Simulation summary

formula	system	functional	remark	result
reaction Ru(EtCp)(dmpd)* + H* → Ru(EtCp)* + Hdmpd* on Ru(10-15)	Hdmpd: 2,4-dimethyl-1,3-pentadiene, dmpd: 2,4-dimethylpentadienyl	rev-vdW-DF2	this method puts whole depositions too far uphill	reaction energy (each species adsorbed separately) -1.85 eV
SiO2 (amorphous, surface OH: 4.1 nm⁻²)	band of the Si-O stretch of O bonded to two Si (mixed with the O-Si stretch of SiH3 bonded to O; one mode per cell) at the reacting site after the step O-H* + SiH3(NiPr2) → O-SiH3* + HNiPr2, 1.5 nm² cell	rev-vdW-DF2	one small patch, and a learned potential made the glass; the product may have lower forms	mean length of the stretching bonds 1.622 Å
free-standing (-111) slab of monoclinic (P21/c) HfO2 with 8 cation layers	with 4 × (O replaced by 2 F) on each face per 44 Å² cell	r²SCAN+rVV10	not checked against measurements	spacing between cation layers 1 and 2 (counted from the surface, mean of both faces) 3.307 Å; spacing between cation layers 2 and 3 (counted from the surface, mean of both faces) 3.136 Å; spacing between cation layers 3 and 4 (counted from the surface, mean of both faces) 3.138 Å; spacing between cation layers 4 and 5 (counted from the surface, mean of both faces) 3.136 Å
amorphous InGaZnO4 (cooled at 3 K/ps)	O atom (of a hydroxyl; neighbours Zn at 1.94 Å (which has 5 O), In at 2.41 Å (5 O); H at 0.971 Å; 0.97 Å from the defect) at interstitial H (charge -1; as a hydroxyl; nearest metals Zn at 2.3 Å, Ga at 2.3 Å, In at 2.5 Å, Ga at 2.8 Å and In at 2.8 Å)	LAK on r²SCAN geometries	such values missed their lab check; a learned potential made the glass; it may ionize in a larger cell; metals trap two of the electrons, and in HSE06 such forms are almost never as stable as charge +1	quadrupole coupling C_Q of ¹⁷O 5.62 MHz; field-gradient asymmetry η 0.89
gas-phase reaction Sn(NEt2)2 → SnH(NEt2) + EtN=CHMe	-	PBE0-D3(BJ)	not checked against measurements	activation enthalpy at 298 K (one step) 115.2 kJ/mol; activation entropy at 298 K and 1 bar (one step) -7 J/(mol K)
SiH3OH adsorbed on Mo(111)	-	detailed balance with unit sticking on RPBE//rev-vdW-DF2	the same calculation in rev-vdW-DF2 missed its lab check on binding energies	log10 of the desorption rate constant in s⁻¹ (200 °C) 5.1; log10 of the desorption rate constant in s⁻¹ (300 °C) 7.1; log10 of the desorption rate constant in s⁻¹ (400 °C) 8.5
amorphous multicomponent oxide with In, Ga and Zn cations in a mole ratio of 3:1:1	O atom (bonded to 3 In; 2.69 Å from the defect) at an O vacancy (charge 0; the missing O was bonded to 2 In, 1 Ga and 1 Zn; nearest metals In at 1.4 Å, Ga at 1.7 Å, Zn at 2.5 Å, In at 2.5 Å and In at 3.7 Å)	HSE06 on r²SCAN geometries	such values missed their lab check; a learned potential made the glass	quadrupole coupling C_Q of ¹⁷O 5.90 MHz
clean Si(001)-2×1	band of the rock of CH3 bonded to Si (mixed with the twist of SiH2 bonded to C and Ge; the higher in wavenumber of 2 such; one mode per cell) at the reacting site after the step SiH3CH3(g) → SiH2CH3* + H* (at neighbouring atoms of two dimers in one row (bare Si and bare Ge)), 2.4 nm² cell	r²SCAN+rVV10	not checked against measurements; this method's intensities are noisy on Si and Ge, and weak ones by twofold or more; the product may have lower forms	infrared intensity (per cell, field normal to the surface) 0.1 km/mol